| Formula | Case | Method | Remark | Hf 4f7/2 binding energy (referenced to the vacuum level of the adsorbate-free surface, calibrated to one measured line) [eV] |
|---|---|---|---|---|
| hydroxylated m-HfO2(001) at a bridging OH coverage of 7.6 nm⁻² | surface Hf atom (bonded to 6 O, and to O of the adsorbate; 1.1 Å below the adsorbate-free surface's top heavy atom) beside intact adsorbed RuO4, adsorbed at a surface density of 0.95 × 10¹⁴ per cm² | r²SCAN ΔSCF on r²SCAN+rVV10 geometries | its lab check passed, but had no case like this; its calibration, in a metal, may not carry over; less sure for a transition metal in a compound | 21.51 |